First-principles data

Ta (Im-3m), randomly placed Mg atoms on Ta sites, 6.0 per 100 lattice sites | GGA-PBEsol | typical Mg–Mg nearest-neighbor distance: 3.59 Å | typical shortest Mg–Ta distance for each Mg atom: 2.88 Å | typical Ta–Ta nearest-neighbor distance: 2.80 Å